| Crystal | Symmetry | Method | Nearest neighbours (Cr–Ir) [Å] | Nearest neighbours (Ir–Zn) [Å] |
|---|---|---|---|---|
| Cr₄Ir₅Zn | P4/mmm, No. 123 | r2SCAN | 2.60 | 2.67 |